According to HSE, YTiRuO6 (P2/c) has a formation energy of -2.5 eV/atom.

According to r²SCAN, CaAs₂O₆ (P6₃/mcm) has a formation energy of -1.9 eV/atom.

According to r²SCAN, Rb₃MgTiBr₉ (P3m1) has a formation energy of -1.7 eV/atom.

According to r2SCAN+U, Bi2Ti2O7 (Ima2) has a formation energy of -2.4 eV/atom.

According to r²SCAN, MgAl₅ (P6₃/mmc) has a formation energy of 0.0 eV/atom.

According to r²SCAN, RaNbO₃ (P6₃/mmc) has a formation energy of -3.0 eV/atom.

According to r²SCAN, AgScO₂ (R3̄m) has a formation energy of -2.4 eV/atom.

According to r²SCAN, La₃MgS₄ (R3̄m) has a formation energy of -2.2 eV/atom.

At the r2SCAN+rVV10 level, BaCdSi (P4/nmm) shows a formation energy of -0.4 eV/atom.

At the r²SCAN level, RbAuS (Cmcm) shows a formation energy of -0.9 eV/atom.

According to r2SCAN+rVV10, ScGeTe3 (R-3) has a formation energy of -0.8 eV/atom.

According to r2SCAN+rVV10, YAg₃Te₃ (R3̄) has a formation energy of -0.6 eV/atom.

At the r²SCAN level, Rh₂Pt (Immm) shows a formation energy of 0.0 eV/atom.

At the r²SCAN level, Y3ZrO (Pm-3m) shows a formation energy of -1.2 eV/atom.

According to r2SCAN+rVV10, RbInI₂ (Pnma) has a formation energy of -1.1 eV/atom.

According to r²SCAN, columbium (Im3̄m) has a formation energy of 0.0 eV/atom.

According to r²SCAN, Li₂CaTiO₄ (I4̄2m) has a formation energy of -2.9 eV/atom.

At the r2SCAN+U level, BaLaNiNbO6 (P21/m) shows a formation energy of -3.0 eV/atom.

At the r2SCAN+U level, ZnNi₂SeO₆ (R3̄) shows a formation energy of -1.1 eV/atom.

At the r²SCAN level, MgSiN2 (Pmc21) shows a formation energy of -1.3 eV/atom.

At the r2SCAN+U level, MgNi2O4 (I41/amd) shows a formation energy of -1.6 eV/atom.

At the r²SCAN level, LaZnAl₃ (I4mm) shows a formation energy of -0.5 eV/atom.

At the r²SCAN level, CdZnTeSe (R3m) shows a formation energy of -0.7 eV/atom.

According to r2SCAN+rVV10, Cd2Sn5O9Te2 (P1) has a formation energy of -1.6 eV/atom.

According to r²SCAN, Y₃N₂S (P3̄m1) has a formation energy of -2.1 eV/atom.

At the r²SCAN level, Rb₄SnO₄ (I4₁/acd) shows a formation energy of -1.5 eV/atom.

According to r2SCAN+D4, RhAsSe (P2₁3) has a formation energy of -0.7 eV/atom.

According to r²SCAN, K₂HfO₃ (Cmc2₁) has a formation energy of -2.7 eV/atom.

At the r²SCAN level, Mo₂TcC (R3̄m) shows a formation energy of 0.1 eV/atom.

According to HSE06+D3, SbSiSe3 (P-31m) has a formation energy of -0.4 eV/atom.

According to r2SCAN+rVV10, PH4F (F-43m) has a formation energy of -0.5 eV/atom.

At the r²SCAN level, V₃AlH (P4₂/mnm) shows a formation energy of -0.3 eV/atom.